First-principles data

Crystal, Space group, System, Method, Remark, Computed lowest direct band-gap energy E_dir [eV], lab value
rock-salt ScN, #225, -, HSE06, -, 1.995, smallest direct gap 2.1 eV (rock-salt)
trigonal Ba3Fe3Si2TaO14, #150, 120° spin structure, PBEsol, doubtful, 1.272, -
SnZnSe2, P63mc, -, evGW0@r²SCAN, -, 1.342, -
monoclinic Rb2K2AgAuP2, #6, "biaxial ε∥ = +0.75%, (010) plane", N12, -, 1.192, -